PBEsol gives the neutral Zn vacancy (V_Zn) (site 4 of 4) in LaAg4Zn8 [#12] (relative to the pure elements, supercell of 26 atoms) a formation enthalpy of 0.82 eV.